Simulation summary

compound, space group, method, max. electronic part of the linear EO coefficient r [pm/V]
lead zirconate titanate 50/50, P4mm, r²SCAN, 1.62
langasite-type lanthanum gallium germanate, -, r²SCAN, 0.65
BF6InSn, C2, r²SCAN and r²SCAN+rVV10, 2.08
La3S6Sb, Cmc21, r²SCAN and r²SCAN+rVV10, 3.82